Relaxed structures from a DFT study of interstitial O near the interface of SiO2 on 4H-SiC(11-20)

They can include metastable forms and reference structures, such as a clean host or a free molecule. Learned potentials proposed many of the starting structures, and made any amorphous part.

A periodic cell (C80H4O58Si106, charge +2), relaxed in r2SCAN:
248
Lattice="10.6618 0 0 0 10.0772 0 0.455 0.5969 26.1351" pbc="T T T"
C 8.121 2.151 0.495
Si 2.827 0.191 0.587
C 2.843 2.11 0.567
C 4.573 7.11 0.633
Si 6.358 7.659 0.623
C 6.44 9.554 0.579
Si 8.138 0.255 0.661
Si 1.041 2.667 0.736
Si 6.349 2.759 0.736
Si 4.591 5.22 0.689
C 10.075 7.255 0.689
C 1.106 9.549 0.72
C 0.953 4.564 0.757
C 6.356 4.63 0.791
Si 9.942 5.385 0.751
Si 1.2 7.703 0.837
Si 5.467 0.186 2.122
Si 9.04 2.769 2.093
Si 9.056 7.816 2.142
Si 0.145 0.211 2.18
C 0.138 2.093 2.24
C 5.48 2.074 2.237
Si 3.715 2.701 2.156
C 3.704 4.585 2.222
C 7.291 7.142 2.193
Si 3.747 7.747 2.21
C 3.696 9.649 2.171
C 9.031 9.7 2.186
C 9.046 4.657 2.253
Si 1.933 5.196 2.255
Si 7.265 5.256 2.278
C 2.011 7.067 2.328
Si 2.831 0.201 3.718
Si 8.129 0.265 3.686
C 2.814 2.092 3.725
C 8.146 2.142 3.688
C 4.645 7.127 3.745
C 9.954 7.144 3.689
Si 6.399 7.768 3.724
C 1.052 9.643 3.733
C 6.378 9.65 3.698
Si 1.034 2.714 3.764
Si 6.359 2.72 3.758
C 1.034 4.599 3.801
C 6.368 4.609 3.803
Si 4.592 5.227 3.76
Si 9.931 5.237 3.783
Si 1.079 7.76 3.762
Si 8.981 7.879 5.087
C 9.021 9.727 5.233
Si 0.167 0.22 5.262
Si 5.491 0.193 5.261
C 0.147 2.095 5.306
C 5.484 2.084 5.302
Si 3.705 2.711 5.272
Si 9.024 2.689 5.27
C 3.698 4.599 5.309
C 9.032 4.604 5.34
Si 1.924 5.221 5.319
Si 7.251 5.23 5.331
C 1.996 7.122 5.279
C 7.288 7.138 5.304
Si 3.769 7.755 5.275
C 3.72 9.641 5.274
C 10.155 7.474 6.438
Si 2.86 0.216 6.825
Si 8.13 0.164 6.815
C 2.822 2.097 6.827
C 8.138 2.054 6.836
C 4.602 7.112 6.838
Si 6.373 7.741 6.848
Si 1.252 7.852 6.802
C 6.363 9.621 6.827
C 1.075 9.703 6.822
Si 1.035 2.671 6.859
Si 6.355 2.688 6.853
C 1.014 4.59 6.875
C 6.36 4.585 6.866
Si 9.866 4.929 6.945
Si 4.58 5.214 6.854
O 9.615 6.637 7.356
C 9.039 9.542 8.347
C 10.789 2.042 8.406
C 5.465 2.062 8.396
Si 8.995 2.608 8.426
Si 3.688 2.693 8.389
C 3.684 4.583 8.395
Si 1.908 5.209 8.417
Si 7.21 5.165 8.433
C 1.904 7.115 8.383
C 7.19 7.075 8.431
Si 3.71 7.729 8.387
C 3.694 9.617 8.377
Si 0.158 10.228 8.394
Si 5.471 10.245 8.385
C 8.978 4.475 8.472
Si 8.882 7.704 8.647
C 2.787 2.05 9.909
C 4.557 7.082 9.925
C 1.011 9.605 9.939
C 6.335 9.594 9.932
Si 2.795 10.234 9.931
C 8.108 2.006 9.951
Si 1.011 2.671 9.967
Si 6.33 2.658 9.963
C 6.341 4.548 9.965
C 1.022 4.566 9.953
Si 4.564 5.187 9.955
Si 9.904 5.157 9.984
C 9.909 7.066 10.005
Si 1.024 7.723 9.953
Si 6.313 7.709 9.974
Si 8.109 10.204 9.959
C 5.433 2.046 11.502
C 10.767 2.06 11.524
Si 3.657 2.664 11.46
Si 8.993 2.656 11.501
C 3.681 4.545 11.483
C 9.015 4.544 11.496
Si 1.916 5.192 11.51
Si 7.238 5.181 11.505
C 1.907 7.086 11.475
C 7.259 7.081 11.476
Si 3.68 7.698 11.464
Si 9.032 7.709 11.55
C 3.666 9.587 11.47
C 9.001 9.591 11.481
Si 5.43 10.234 11.488
Si 10.778 10.239 11.499
C 2.725 2.016 12.934
C 4.63 7.018 12.925
C 8.07 2.023 13.024
C 6.361 4.549 13.05
Si 4.58 5.139 13.04
Si 9.935 5.203 13.022
Si 1.058 7.723 13.047
Si 6.364 7.717 12.998
C 0.985 9.6 13.029
C 6.291 9.608 13.013
Si 2.752 10.216 13.017
Si 8.068 10.206 13.027
Si 1.007 2.706 13.092
Si 6.316 2.668 13.068
C 1.066 4.602 13.073
C 9.94 7.087 13.059
Si 3.842 7.66 14.434
Si 3.548 2.577 14.47
Si 8.961 2.709 14.482
C 9.02 4.587 14.518
Si 7.273 5.278 14.537
C 7.244 7.137 14.535
C 3.704 9.505 14.508
C 8.974 9.537 14.5
Si 10.684 10.199 14.543
C 5.341 2.017 14.601
C 10.709 2.017 14.61
C 3.708 4.478 14.616
Si 1.978 5.308 14.636
C 2.061 7.188 14.556
Si 9.003 7.681 14.588
Si 5.437 10.198 14.618
H 8.485 9.925 15.402
H 2.845 2.054 15.655
O 4.742 7.237 15.762
O 3.045 9.459 15.827
O 5.452 2.672 15.9
O 0.943 5.035 15.855
O 6.418 4.977 15.891
O 9.681 6.899 15.903
O 0.547 9.444 15.887
O 6.186 9.44 15.864
O 8.438 2.306 15.994
O 0.326 2.412 16.011
Si 4.965 4.27 16.029
Si 9.999 5.288 15.968
Si 6.279 7.792 16.016
Si 1.769 8.384 15.998
Si 9.673 2.769 16.981
O 9.585 4.388 17.257
O 4.323 4.61 17.449
O 1.644 7.569 17.367
O 6.938 7.45 17.453
O 9.685 2.015 18.367
Si 7.169 8.119 18.932
Si 4.545 4.275 19.013
Si 1.73 7.784 18.97
O 8.613 8.868 18.956
O 5.859 9.056 19.127
O 3.314 8.022 19.203
O 4.013 2.797 19.29
O 0.637 8.924 19.347
O 6.118 4.334 19.353
O 3.701 10.418 19.625
Si 4.411 9.014 19.844
Si 9.305 2.087 19.938
O 3.736 5.308 19.925
O 1.394 6.477 19.87
Si 9.836 9.197 19.993
O 7.754 2.442 20.146
Si 3.297 1.735 20.243
O 1.707 1.996 20.239
O 7.202 7.096 20.174
O 9.671 0.637 20.5
Si 6.879 3.699 20.637
O 10.157 3.189 20.75
Si 2.456 5.699 20.825
Si 0.987 2.971 21.306
O 7.756 4.857 21.326
O 1.732 4.397 21.43
O 9.72 8.357 21.361
O 4.616 8.627 21.398
Si 7.187 6.337 21.6
O 5.803 3.259 21.739
O 3.709 1.785 21.804
O 3.024 6.606 22.05
O 5.667 6.331 22.175
Si 4.428 7.354 22.372
Si 5.003 2.213 22.646
O 1.019 2.284 22.789
O 8.115 6.988 22.761
Si 8.995 8.341 22.792
O 5.91 0.928 22.956
O 8.012 9.58 23.115
Si 7.206 0.672 23.878
O 8.09 2.04 23.905
O 4.457 7.906 23.893
O 10.159 8.292 23.933
O 4.558 2.902 24.033
O 10.061 3.8 24.033
Si 0.872 3.142 24.142
O 2.236 4.035 24.334
O 7.602 4.582 24.415
Si 8.657 3.325 24.7
Si 3.659 3.688 25.091
Si 3.992 8.379 25.342
Si 10.333 9.016 25.348
O 7.475 7.449 25.447
O 6.494 10.492 25.351
O 4.334 5.117 25.516
Si 7.786 5.824 25.467
O 1.005 9.983 25.494
O 3.899 10.018 25.46
O 9.185 10.149 25.493
O 0.768 2.474 25.626
H 6.028 2.902 25.719
O 9.393 5.677 25.664
O 2.503 7.768 25.67
H 1.933 5.556 26.019

A periodic cell (C80H4O58Si106, charge +2), relaxed in r2SCAN:
248
Lattice="10.6618 0 0 0 10.0772 0 0.455 0.5969 26.1351" pbc="T T T"
C 8.127 2.136 0.496
Si 2.839 0.184 0.566
C 2.852 2.103 0.557
C 4.577 7.101 0.644
Si 6.367 7.646 0.634
C 6.45 9.54 0.582
Si 8.145 0.238 0.673
Si 1.049 2.666 0.72
Si 6.356 2.749 0.73
Si 4.596 5.212 0.685
C 10.076 7.247 0.723
C 1.117 9.534 0.684
C 0.958 4.561 0.752
C 6.36 4.62 0.787
Si 9.943 5.379 0.751
Si 1.2 7.691 0.861
Si 0.151 0.204 2.117
Si 5.488 0.176 2.118
Si 3.724 2.698 2.142
Si 9.042 2.756 2.092
C 0.145 2.086 2.221
C 5.487 2.062 2.232
C 3.706 4.58 2.216
C 9.047 4.644 2.245
C 7.291 7.13 2.205
Si 3.745 7.737 2.222
Si 9.066 7.792 2.203
C 3.713 9.642 2.155
C 9.046 9.682 2.201
Si 1.936 5.197 2.253
Si 7.268 5.246 2.275
C 2.005 7.067 2.364
Si 2.847 0.206 3.678
Si 8.161 0.22 3.715
C 2.817 2.093 3.715
C 8.155 2.106 3.695
Si 1.04 2.735 3.733
Si 6.372 2.707 3.749
Si 6.403 7.745 3.743
C 1.062 9.637 3.66
C 6.408 9.63 3.699
C 1.035 4.601 3.794
C 6.366 4.596 3.793
Si 4.596 5.227 3.752
Si 9.92 5.232 3.781
C 4.625 7.126 3.766
C 9.929 7.135 3.775
Si 1.043 7.738 3.803
Si 0.102 0.313 5.025
Si 5.537 0.187 5.239
Si 3.722 2.73 5.248
C 3.765 9.633 5.227
C 0.129 2.125 5.268
C 5.491 2.078 5.293
Si 9.005 2.724 5.264
C 3.703 4.606 5.301
C 9.018 4.593 5.313
Si 1.924 5.205 5.322
Si 7.243 5.224 5.323
C 7.265 7.125 5.307
Si 3.721 7.734 5.303
Si 9.044 7.726 5.309
C 9.09 9.635 5.322
C 1.917 7.13 5.367
O 1.34 10.021 6.29
Si 3.052 0.299 6.737
C 2.845 2.118 6.816
C 8.14 2.074 6.828
Si 1.026 2.668 6.849
Si 6.357 2.694 6.847
C 4.585 7.108 6.844
Si 6.366 7.729 6.845
C 6.368 9.623 6.821
Si 8.145 0.188 6.853
C 1.023 4.561 6.875
C 6.357 4.581 6.861
Si 4.584 5.21 6.853
Si 9.882 5.154 6.87
C 9.855 7.046 6.879
Si 0.998 7.472 6.947
C 0.789 9.268 7.276
C 3.62 9.608 8.338
C 10.788 2.028 8.405
C 5.466 2.058 8.392
Si 3.701 2.699 8.396
Si 8.997 2.676 8.4
C 3.701 4.57 8.399
C 9.009 4.555 8.411
Si 1.919 5.14 8.447
Si 7.229 5.194 8.411
C 7.223 7.09 8.397
Si 3.686 7.701 8.381
Si 8.988 7.695 8.429
C 8.932 9.591 8.434
Si 5.467 10.247 8.376
C 1.926 7.025 8.478
Si 10.66 10.249 8.617
C 2.781 2.052 9.905
C 8.108 2.051 9.942
C 6.347 4.567 9.949
C 4.567 7.095 9.915
C 9.902 7.083 9.948
Si 6.341 7.711 9.941
C 6.294 9.601 9.934
Si 2.768 10.244 9.937
Si 1.005 2.668 9.983
Si 6.333 2.68 9.961
C 1.011 4.545 9.971
Si 4.573 5.198 9.953
Si 9.899 5.184 9.954
Si 1.012 7.688 9.996
C 0.999 9.587 10.033
Si 8.062 10.239 9.978
C 5.43 2.055 11.496
C 10.756 2.061 11.536
Si 3.656 2.67 11.461
Si 8.984 2.679 11.497
C 3.682 4.551 11.479
C 9.017 4.565 11.48
Si 1.914 5.186 11.52
Si 7.239 5.194 11.494
C 1.91 7.079 11.505
C 7.255 7.092 11.463
Si 3.682 7.699 11.46
Si 9.024 7.717 11.501
C 3.649 9.591 11.466
C 8.973 9.607 11.492
Si 5.41 10.242 11.49
Si 10.747 10.245 11.564
C 2.719 2.023 12.931
C 4.626 7.026 12.924
C 8.066 2.035 13.021
C 6.359 4.559 13.041
Si 4.579 5.147 13.038
Si 9.93 5.216 13.009
C 9.93 7.1 13.035
Si 6.361 7.725 12.987
C 6.277 9.617 13.012
Si 2.741 10.222 13.021
Si 8.054 10.216 13.036
Si 1.001 2.712 13.1
Si 6.313 2.678 13.068
C 1.061 4.605 13.08
Si 1.05 7.724 13.064
C 0.976 9.602 13.066
Si 3.835 7.665 14.434
Si 3.547 2.583 14.469
Si 8.954 2.72 14.479
C 9.017 4.597 14.509
Si 7.268 5.287 14.53
C 7.238 7.146 14.526
C 3.696 9.509 14.508
C 8.962 9.544 14.51
C 5.336 2.025 14.594
C 10.703 2.023 14.619
C 3.704 4.484 14.615
Si 1.974 5.311 14.643
C 2.054 7.191 14.568
Si 8.995 7.687 14.571
Si 5.425 10.208 14.617
Si 10.671 10.206 14.575
H 8.467 9.916 15.417
H 2.838 2.06 15.651
O 4.738 7.246 15.761
O 3.03 9.471 15.823
O 5.443 2.677 15.902
O 0.938 5.038 15.86
O 6.414 4.986 15.884
O 9.681 6.908 15.885
O 0.534 9.447 15.916
O 6.178 9.449 15.861
O 8.43 2.318 15.992
O 0.318 2.425 16.016
Si 4.964 4.273 16.028
Si 9.993 5.297 15.96
Si 6.275 7.801 16.011
Si 1.761 8.389 16.008
Si 9.663 2.782 16.981
O 9.572 4.402 17.253
O 6.935 7.462 17.448
O 1.649 7.571 17.376
O 4.323 4.61 17.451
O 9.681 2.023 18.364
Si 7.165 8.12 18.933
Si 4.546 4.259 19.01
Si 1.732 7.774 18.98
O 8.612 8.864 18.963
O 5.854 9.055 19.137
O 3.319 7.995 19.222
O 4.05 2.764 19.275
O 6.117 4.341 19.356
O 0.639 8.916 19.359
O 3.67 10.393 19.632
Si 9.303 2.083 19.935
O 3.715 5.265 19.931
O 1.386 6.465 19.872
Si 4.406 9.002 19.855
Si 9.836 9.191 20
O 7.751 2.438 20.141
Si 3.303 1.728 20.234
O 1.719 2.022 20.223
O 7.198 7.092 20.17
O 9.674 0.634 20.497
Si 6.881 3.696 20.634
O 10.153 3.182 20.752
Si 2.447 5.688 20.83
Si 0.985 2.97 21.304
O 7.76 4.853 21.322
O 9.721 8.356 21.372
O 4.618 8.623 21.411
O 1.709 4.403 21.454
Si 7.184 6.33 21.596
O 5.81 3.252 21.739
O 3.716 1.779 21.796
O 3.023 6.599 22.046
O 5.664 6.318 22.169
Si 4.427 7.342 22.376
Si 5.008 2.205 22.641
O 1.024 2.269 22.781
O 8.107 6.981 22.76
Si 8.994 8.329 22.802
O 5.913 0.921 22.96
O 8.016 9.57 23.128
Si 7.209 0.665 23.882
O 8.099 2.028 23.905
O 4.452 7.878 23.903
O 4.563 2.897 24.026
O 10.068 3.788 24.03
O 10.148 8.261 23.95
Si 0.879 3.13 24.132
O 2.24 4.027 24.329
O 7.609 4.57 24.415
Si 8.665 3.313 24.7
Si 3.665 3.685 25.083
Si 3.994 8.36 25.351
Si 10.337 8.988 25.363
O 3.909 10.001 25.447
O 6.504 10.488 25.358
O 4.338 5.114 25.51
Si 7.792 5.815 25.465
O 7.476 7.44 25.451
O 1.023 9.947 25.463
O 9.207 10.14 25.511
O 0.779 2.458 25.616
H 6.033 2.892 25.715
O 9.4 5.673 25.657
O 2.511 7.745 25.701
H 1.936 5.557 26.014

A periodic cell (C80H4O58Si106, charge +1, net moment 1 μB), relaxed in r2SCAN:
248
Lattice="10.6618 0 0 0 10.0772 0 0.455 0.5969 26.1351" pbc="T T T"
C 8.13 2.14 0.493
Si 2.836 0.182 0.591
C 2.852 2.102 0.568
C 4.585 7.101 0.633
Si 6.371 7.649 0.627
C 6.45 9.544 0.582
Si 8.15 0.242 0.665
Si 1.05 2.658 0.743
Si 6.357 2.748 0.741
Si 4.6 5.211 0.693
Si 9.952 5.375 0.748
C 10.087 7.244 0.673
C 1.117 9.539 0.72
C 0.964 4.555 0.756
C 6.365 4.62 0.792
Si 1.21 7.694 0.837
Si 5.477 0.177 2.13
Si 9.047 2.758 2.099
Si 9.078 7.798 2.136
Si 0.155 0.201 2.183
C 0.146 2.083 2.241
C 5.489 2.065 2.239
Si 3.725 2.692 2.162
C 3.715 4.577 2.223
C 9.055 4.646 2.245
C 7.306 7.133 2.189
Si 3.762 7.738 2.216
C 3.706 9.64 2.172
C 9.042 9.687 2.185
Si 1.942 5.187 2.26
Si 7.276 5.246 2.281
C 2.025 7.057 2.325
Si 2.837 0.193 3.722
Si 8.141 0.251 3.695
C 2.821 2.084 3.725
C 8.153 2.124 3.685
C 4.668 7.12 3.748
C 9.953 7.14 3.675
Si 6.425 7.76 3.73
C 1.059 9.633 3.732
C 6.388 9.641 3.7
Si 1.039 2.707 3.77
Si 6.372 2.711 3.762
C 1.042 4.594 3.799
C 6.379 4.603 3.804
Si 4.606 5.218 3.766
Si 9.933 5.228 3.784
Si 1.087 7.747 3.758
Si 9.023 7.875 5.063
C 9.028 9.699 5.24
Si 0.171 0.211 5.265
Si 5.497 0.185 5.268
C 0.153 2.082 5.303
C 5.491 2.077 5.302
Si 3.712 2.704 5.277
Si 9.031 2.684 5.271
C 3.707 4.591 5.308
C 9.039 4.573 5.322
Si 1.932 5.212 5.326
Si 7.275 5.218 5.337
C 2.008 7.118 5.282
C 7.336 7.131 5.322
Si 3.775 7.744 5.272
C 3.724 9.633 5.275
O 10.254 7.541 6.267
Si 2.854 0.211 6.827
Si 8.136 0.161 6.83
C 2.826 2.085 6.825
C 8.142 2.053 6.834
C 4.607 7.108 6.834
Si 1.25 7.86 6.765
C 6.365 9.617 6.83
C 1.073 9.682 6.826
Si 1.038 2.668 6.858
Si 6.363 2.687 6.854
C 1.031 4.558 6.864
C 6.367 4.584 6.867
Si 9.871 4.993 6.945
Si 4.588 5.211 6.855
Si 6.385 7.734 6.866
C 9.68 6.759 7.271
C 10.788 2.044 8.402
C 5.465 2.063 8.396
Si 8.993 2.621 8.429
Si 3.687 2.693 8.385
C 3.682 4.585 8.393
Si 1.897 5.202 8.401
Si 7.22 5.176 8.436
C 1.865 7.115 8.355
Si 3.697 7.729 8.376
C 3.69 9.615 8.377
C 9.018 9.581 8.379
Si 5.469 10.244 8.388
Si 10.803 10.23 8.396
C 8.975 4.475 8.476
C 7.171 7.08 8.452
Si 8.906 7.713 8.604
C 2.782 2.052 9.907
C 1.014 4.571 9.949
C 4.534 7.086 9.924
C 1.003 9.607 9.94
C 6.326 9.599 9.937
Si 2.785 10.235 9.929
C 8.099 2.018 9.958
Si 1.004 2.676 9.96
Si 6.329 2.666 9.965
C 6.332 4.555 9.966
Si 4.557 5.191 9.953
Si 9.891 5.171 9.976
C 9.893 7.075 10.035
Si 0.997 7.722 9.95
Si 6.302 7.713 9.972
Si 8.105 10.217 9.953
C 5.425 2.051 11.503
C 10.758 2.066 11.521
Si 3.65 2.667 11.458
Si 8.983 2.665 11.498
C 3.671 4.548 11.482
C 9.007 4.553 11.5
Si 1.905 5.196 11.502
Si 7.229 5.187 11.504
C 1.895 7.09 11.473
C 7.244 7.087 11.482
Si 3.665 7.702 11.461
C 3.656 9.591 11.471
C 8.989 9.599 11.487
Si 5.421 10.239 11.485
Si 10.765 10.243 11.496
Si 9.019 7.714 11.552
C 2.715 2.021 12.932
C 4.617 7.021 12.924
C 8.063 2.029 13.026
Si 4.57 5.143 13.036
Si 9.922 5.211 13.02
Si 1.042 7.728 13.043
Si 6.351 7.723 12.996
C 0.974 9.604 13.03
C 6.28 9.614 13.015
Si 2.741 10.22 13.013
Si 8.058 10.212 13.025
Si 0.998 2.71 13.085
Si 6.308 2.672 13.07
C 1.055 4.607 13.072
C 6.351 4.554 13.052
C 9.925 7.094 13.072
Si 3.828 7.665 14.428
Si 3.541 2.578 14.466
Si 8.951 2.714 14.48
C 9.008 4.593 14.522
Si 7.259 5.284 14.537
C 7.231 7.145 14.537
C 3.694 9.507 14.502
C 8.961 9.544 14.505
Si 10.672 10.203 14.541
C 5.33 2.024 14.593
C 10.699 2.022 14.607
C 3.696 4.482 14.615
Si 1.965 5.311 14.63
C 2.048 7.191 14.553
Si 8.991 7.688 14.593
Si 5.421 10.207 14.613
H 8.474 9.935 15.407
H 2.836 2.058 15.651
O 4.727 7.245 15.762
O 3.032 9.465 15.827
O 5.439 2.678 15.906
O 0.931 5.044 15.854
O 6.405 4.989 15.895
O 9.661 6.905 15.916
O 0.534 9.446 15.889
O 6.169 9.449 15.864
O 8.435 2.311 15.999
O 0.324 2.417 16.011
Si 4.955 4.271 16.023
Si 9.986 5.296 15.965
Si 6.262 7.802 16.008
Si 1.759 8.389 15.988
Si 9.673 2.776 16.976
O 9.582 4.394 17.261
O 1.642 7.576 17.364
O 4.316 4.611 17.451
O 6.918 7.465 17.453
O 9.693 2.023 18.366
Si 7.159 8.134 18.926
Si 4.546 4.265 19.006
Si 1.731 7.784 18.963
O 8.607 8.88 18.952
O 5.852 9.076 19.136
O 3.319 8.005 19.207
O 4.057 2.769 19.281
O 0.638 8.926 19.346
O 6.116 4.351 19.358
O 3.658 10.402 19.634
Si 4.402 9.013 19.846
Si 9.307 2.092 19.933
O 3.713 5.269 19.931
O 1.39 6.479 19.867
Si 9.834 9.201 19.986
O 7.755 2.45 20.139
Si 3.304 1.738 20.24
O 1.722 2.039 20.231
O 7.197 7.11 20.168
O 9.674 0.641 20.495
Si 6.881 3.707 20.634
O 10.154 3.188 20.756
Si 2.447 5.7 20.828
Si 0.986 2.983 21.314
O 7.762 4.867 21.316
O 9.718 8.358 21.352
O 4.616 8.631 21.401
O 1.703 4.42 21.455
Si 7.188 6.345 21.592
O 5.814 3.262 21.742
O 3.723 1.787 21.799
O 3.027 6.612 22.043
O 5.668 6.332 22.164
Si 4.431 7.356 22.374
Si 5.014 2.215 22.648
O 1.03 2.279 22.787
O 8.115 6.994 22.752
Si 9 8.345 22.788
O 5.92 0.929 22.957
O 8.016 9.582 23.107
Si 7.214 0.671 23.883
O 8.099 2.037 23.901
O 4.465 7.903 23.894
O 10.168 8.296 23.919
O 4.565 2.902 24.031
O 10.069 3.787 24.028
Si 0.882 3.135 24.146
O 2.247 4.026 24.33
O 7.611 4.575 24.412
Si 8.666 3.318 24.708
Si 3.667 3.681 25.099
Si 4.003 8.372 25.348
Si 10.345 9.005 25.346
O 7.485 7.438 25.445
O 6.504 10.486 25.351
O 4.343 5.112 25.515
Si 7.795 5.812 25.472
O 1.012 9.978 25.489
O 3.91 10.011 25.461
O 9.19 10.136 25.49
O 0.778 2.468 25.627
H 6.036 2.896 25.721
O 9.402 5.66 25.658
O 2.514 7.762 25.666
H 1.947 5.546 26.019

A periodic cell (C80H4O58Si106, charge +1, net moment 1 μB), relaxed in r2SCAN:
248
Lattice="10.6618 0 0 0 10.0772 0 0.455 0.5969 26.1351" pbc="T T T"
C 8.122 2.143 0.495
Si 2.831 0.189 0.571
C 2.845 2.112 0.558
C 4.573 7.108 0.646
Si 6.363 7.653 0.639
C 6.446 9.547 0.583
Si 8.142 0.242 0.678
Si 1.043 2.676 0.728
Si 6.35 2.755 0.736
Si 4.591 5.22 0.692
C 10.071 7.256 0.722
C 1.106 9.546 0.678
C 0.954 4.571 0.754
C 6.355 4.626 0.79
Si 9.939 5.387 0.758
Si 1.195 7.705 0.868
Si 0.149 0.212 2.121
Si 5.479 0.181 2.123
Si 9.039 2.761 2.1
C 0.14 2.096 2.22
C 5.482 2.069 2.231
Si 3.718 2.704 2.151
C 3.7 4.588 2.217
C 9.043 4.651 2.247
C 7.286 7.136 2.206
Si 3.739 7.749 2.227
Si 9.062 7.803 2.208
C 3.706 9.651 2.151
C 9.042 9.691 2.198
Si 1.931 5.208 2.26
Si 7.264 5.253 2.282
C 1.999 7.076 2.368
C 1.056 9.651 3.64
Si 2.838 0.209 3.688
Si 8.153 0.218 3.722
C 2.813 2.101 3.716
C 8.15 2.11 3.691
Si 1.033 2.738 3.741
Si 6.395 7.756 3.746
C 6.401 9.638 3.688
Si 6.37 2.711 3.751
C 1.033 4.614 3.797
C 6.359 4.602 3.793
Si 4.59 5.237 3.756
Si 9.917 5.241 3.786
C 4.617 7.134 3.766
C 9.924 7.144 3.774
Si 1.036 7.764 3.807
Si 0.114 0.281 5.087
Si 5.53 0.19 5.238
C 3.777 9.645 5.218
C 0.125 2.138 5.256
C 5.492 2.084 5.291
Si 3.719 2.734 5.255
Si 9.01 2.723 5.259
C 3.698 4.619 5.299
C 9.011 4.594 5.311
Si 1.916 5.215 5.333
Si 7.24 5.227 5.323
C 7.258 7.126 5.305
Si 9.035 7.739 5.308
Si 3.716 7.758 5.307
C 9.05 9.64 5.297
C 1.899 7.166 5.388
C 1.261 9.925 6.425
Si 8.142 0.182 6.843
Si 2.995 0.272 6.751
C 2.86 2.133 6.811
C 8.14 2.07 6.823
Si 1.036 2.649 6.834
Si 6.358 2.691 6.846
C 4.582 7.112 6.844
Si 6.362 7.733 6.843
C 6.365 9.623 6.824
C 1.019 4.558 6.879
C 6.355 4.581 6.861
Si 4.582 5.216 6.854
Si 9.878 5.156 6.864
C 9.859 7.042 6.873
Si 0.973 7.471 6.974
O 0.701 9.154 7.442
C 10.797 1.984 8.395
C 5.471 2.055 8.393
Si 3.706 2.695 8.385
Si 9.003 2.658 8.39
C 9.014 4.541 8.408
C 3.704 4.568 8.401
Si 1.924 5.142 8.443
Si 7.232 5.188 8.408
C 7.223 7.085 8.395
Si 3.687 7.711 8.381
Si 8.984 7.691 8.423
C 3.657 9.61 8.357
C 8.939 9.593 8.437
Si 5.464 10.239 8.383
C 1.924 7.026 8.466
Si 10.65 10.206 8.643
C 2.79 2.044 9.904
C 8.113 2.044 9.94
C 6.351 4.561 9.949
Si 4.576 5.195 9.948
Si 9.903 5.175 9.946
C 4.57 7.09 9.916
C 9.904 7.077 9.945
Si 6.343 7.709 9.938
C 6.305 9.598 9.942
Si 2.777 10.234 9.93
Si 1.014 2.65 9.975
Si 6.337 2.674 9.956
C 1.015 4.532 9.965
Si 1.017 7.684 9.996
C 0.995 9.588 10.039
Si 8.065 10.229 9.975
C 5.435 2.048 11.496
C 10.762 2.053 11.537
Si 3.66 2.661 11.456
Si 8.99 2.67 11.491
C 3.686 4.543 11.478
C 9.022 4.557 11.477
Si 1.918 5.176 11.513
Si 7.243 5.188 11.488
C 1.914 7.071 11.504
C 7.26 7.086 11.462
Si 3.686 7.693 11.457
Si 9.029 7.712 11.495
C 3.651 9.584 11.47
C 8.982 9.6 11.493
Si 5.414 10.233 11.486
Si 10.76 10.235 11.568
C 2.723 2.015 12.932
C 4.63 7.017 12.924
C 8.071 2.027 13.018
C 6.364 4.551 13.039
Si 4.583 5.14 13.032
Si 9.935 5.209 13.002
C 9.936 7.093 13.033
Si 6.365 7.719 12.982
C 6.281 9.611 13.014
Si 2.747 10.213 13.021
Si 8.06 10.207 13.032
Si 1.006 2.704 13.097
Si 6.317 2.669 13.064
C 1.066 4.597 13.079
Si 1.056 7.717 13.06
C 0.982 9.595 13.076
Si 3.839 7.659 14.431
Si 3.553 2.574 14.465
Si 8.959 2.711 14.473
C 9.022 4.59 14.505
Si 7.272 5.28 14.523
C 7.244 7.139 14.523
C 3.703 9.501 14.508
C 8.967 9.538 14.51
C 5.341 2.019 14.591
C 10.705 2.015 14.62
C 3.709 4.477 14.612
Si 1.978 5.303 14.637
C 2.058 7.183 14.568
Si 9.001 7.681 14.565
Si 5.428 10.201 14.615
Si 10.678 10.196 14.576
H 8.47 9.907 15.416
H 2.844 2.056 15.65
O 4.743 7.239 15.761
O 3.032 9.463 15.827
O 5.447 2.672 15.905
O 0.942 5.029 15.857
O 6.421 4.981 15.881
O 9.684 6.901 15.882
O 0.534 9.44 15.925
O 6.183 9.442 15.862
O 8.428 2.316 15.988
O 0.317 2.417 16.023
Si 4.971 4.267 16.019
Si 9.997 5.29 15.951
Si 6.28 7.795 16.003
Si 1.764 8.383 16.002
Si 9.659 2.78 16.975
O 9.574 4.401 17.249
O 4.334 4.614 17.445
O 6.94 7.455 17.445
O 1.648 7.564 17.374
O 9.66 2.027 18.365
Si 7.17 8.11 18.927
Si 4.549 4.281 19.006
Si 1.729 7.782 18.973
O 8.613 8.863 18.965
O 5.862 9.044 19.139
O 3.309 8.031 19.217
O 3.995 2.814 19.299
O 6.123 4.322 19.352
O 0.635 8.919 19.356
O 3.726 10.427 19.618
Si 9.302 2.089 19.938
O 3.753 5.328 19.915
O 1.396 6.472 19.871
Si 4.414 9.014 19.853
Si 9.835 9.194 20.002
Si 3.3 1.734 20.244
O 1.706 1.973 20.24
O 7.752 2.434 20.17
O 7.205 7.079 20.163
O 9.676 0.639 20.496
Si 6.874 3.694 20.645
O 10.164 3.19 20.741
Si 2.467 5.696 20.817
Si 0.993 2.963 21.3
O 7.751 4.853 21.332
O 1.754 4.381 21.405
O 9.722 8.361 21.374
O 4.608 8.631 21.41
Si 7.182 6.335 21.598
O 5.788 3.261 21.738
O 3.711 1.774 21.806
O 3.022 6.6 22.048
O 5.662 6.334 22.167
Si 4.422 7.353 22.382
Si 5.001 2.21 22.651
O 1.022 2.287 22.784
O 8.106 6.99 22.755
Si 8.992 8.339 22.806
O 5.917 0.932 22.959
O 8.014 9.582 23.118
Si 7.211 0.675 23.887
O 8.097 2.041 23.902
O 4.443 7.891 23.904
O 4.553 2.903 24.031
O 10.062 3.798 24.028
O 10.143 8.27 23.951
Si 0.875 3.146 24.139
O 2.239 4.04 24.322
O 7.608 4.58 24.416
Si 8.662 3.322 24.71
Si 3.658 3.694 25.093
Si 3.989 8.37 25.359
Si 10.333 8.998 25.367
O 3.903 10.01 25.445
O 6.502 10.493 25.355
O 4.337 5.122 25.509
Si 7.788 5.821 25.475
O 7.47 7.446 25.45
O 1.018 9.954 25.451
O 9.197 10.147 25.506
O 0.777 2.473 25.616
H 6.031 2.904 25.715
O 9.396 5.68 25.66
O 2.506 7.755 25.705
H 1.933 5.57 26.019
